Simulation summary

When HfO<sub>2</sub> with a three-coordinate oxygen atom neighboring tin and niobium at chemical potential Δμ(O) = −1 eV is calculated with VASP (PBEsol, Makov-Payne), the depth of the first electron is 1.10 eV, the optical depth of the first electron is 1.76 eV, the correlation energy U is 0.292 eV and the binding energy is -0.00111 eV.